crystal  space group  case  functional  remark  result
Ti  P63/mmc  kink along the alternating A/B close-packed steps between (0001) terraces, unreconstructed kinked (-1 3 -2 18) surface with 9.0 Å terraces and a kink every 7.2 Å, A/B step average, mean over Ti sites with CN = 8 (r_cut = 3.41 Å)  GGA-PBEsol  -  outward relaxation perpendicular to the vicinal surface relative to the bulk-terminated position -0.20 Å; mean bond-length relaxation (d − d_bulk)/d_bulk -1.8 %; centre of the occupied d band (εd − EF) -1.05 eV
TaAl3(110)  I4/mmm  tI8 D0_22, 16.3 Å non-symmetric slab relaxed in 1×1, planes at the cut 1.36 Å apart, Al top layer on one side and Ta,Al on the other, mixed side, Al at z = −1.34 Å from the topmost atom  r²SCAN  -  z − z_bulk (z along the outward surface normal) 0.11 Å; in-plane shift Δr∥ from the bulk lattice site 0.00 Å; net Bader charge 0.78 e; nearest-neighbor Al-Al distance 2.71 Å
Al2O3(10-14)  R-3c  corundum-type structure, 17.8 Å slab, relaxed in the 1×1 cell, a cut that shares one atomic plane's atoms between the two sides, with O outermost on both sides, for the O atom 0.77 Å below the outermost atom  r²SCAN  -  z − z_bulk (z along the outward surface normal) 0.01 Å; in-plane shift Δr∥ from the bulk lattice site 0.11 Å; net Bader charge -1.65 e; d_min(O-Al) 1.752 Å
CoSi2  -  loosely packed step along the [11-2] direction on the (111) facet, C1 (fluorite) structure, no reconstruction, Si-Co-Si-terminated terraces 13.2 Å wide on vicinal (597), single-height step, third-lowest step-edge energy in PBEsol at mid-point chemical potentials, minimum coordination 4 on Co, 1 missing Si per step period, mean of the 7-coordinated Si atoms (neighbours within 2.76 Å)  GGA-PBEsol  -  outward relaxation perpendicular to the vicinal surface relative to the bulk-terminated position -0.05 Å; mean bond-length relaxation (d − d_bulk)/d_bulk -1.1 %
Re  P63/mmc  (10-11) surface, 16.8 Å slab, relaxed in the 1×1 cell, cut between atomic planes 1.75 Å apart, for the Re atom 0.33 Å below the outermost atom  r²SCAN  in r2SCAN the structure is unstable, or nearly so, even before it's strained  z − z_bulk (z along the outward surface normal) -0.05 Å; in-plane shift Δr∥ from the bulk lattice site 0.07 Å; net Bader charge -0.07 e; nearest-neighbor Re-Re distance 2.676 Å
Pt  Fm-3m  kink in the {100}-microfaceted close-packed step (A step) on the (111) surface, kinked (9 7 13) surface without reconstruction, kink separation 6.9 Å, terraces of width 9.3 Å, 6-coordinate platinum atom counting bonds up to 3.32 Å  GGA-PBEsol  -  outward relaxation perpendicular to the vicinal surface relative to the bulk-terminated position -0.22 Å; mean bond-length relaxation (d − d_bulk)/d_bulk -3.9 %; centre of the occupied d band (εd − EF) -2.54 eV
NiSi2  -  open step along [11-2] on the (111) surface, fluorite structure, unreconstructed, terrace ending in a whole Si-Ni-Si layer, one layer high, from the vicinal (597) surface with terraces 13.3 Å wide, lowest-energy edge termination in PBEsol at midway chemical potentials, whose least coordinated atom is Si with 5 neighbours, stoichiometric, for the Ni atom with 5 neighbours within 2.80 Å  GGA-PBEsol  -  outward relaxation perpendicular to the vicinal surface relative to the bulk-terminated position -0.20 Å; mean bond-length relaxation (d − d_bulk)/d_bulk -2.9 %; centre of the occupied d band (εd − EF) -2.51 eV
Co  Fm-3m  ledge along [010] on the (100)-oriented surface, Co atom coordinated by 11 atoms within 2.94 Å, non-reconstructed (301) vicinal with single-height steps separating terraces of width 5.2 Å  GGA-PBEsol  -  outward relaxation perpendicular to the vicinal surface relative to the bulk-terminated position 0.03 Å; mean bond-length relaxation (d − d_bulk)/d_bulk -0.8 %; centre of the occupied d band (εd − EF) -2.33 eV; atomic moment μat 1.65 μB
ZrSi2(001)  Cmcm  C49 structure, axes c < a < b, 18.3 Å slab, relaxed in the 1×1 cell, cut between atomic planes 1.83 Å apart, with Zr and Si outermost on both sides, for the outermost Si atom  r²SCAN  -  z − z_bulk (z along the outward surface normal) 0.13 Å; in-plane shift Δr∥ from the bulk lattice site 0.27 Å; net Bader charge -0.70 e; nearest-neighbor Si-Si distance 2.35 Å
Mo2C(100)  Pbcn  ζ-Fe2N-type structure, axes a < c < b, 18.9 Å slab, relaxed in the 1×1 cell, a cut that shares one atomic plane's atoms between the two sides, with C outermost on both sides, for the outermost C atom  r²SCAN  -  z − z_bulk (z along the outward surface normal) -0.29 Å; in-plane shift Δr∥ from the bulk lattice site 0.08 Å; net Bader charge -1.20 e; d_min(C-Mo) 1.969 Å
TaN(10-10)  P-62m  ε-phase structure, 18.0 Å slab, relaxed in the 1×1 cell, cut between atomic planes 1.50 Å apart, with Ta and N outermost on one side and Ta on the other, on the side cut with Ta and N outermost, for the N atom 1.71 Å below the outermost atom  r²SCAN  r2SCAN probably overstates the clean faces' magnetism; may depend on the slab's thickness  z − z_bulk (z along the outward surface normal) 0.05 Å; in-plane shift Δr∥ from the bulk lattice site 0.05 Å; net Bader charge -1.70 e; d_min(N-Ta) 2.028 Å; atomic moment μat 0.01 μB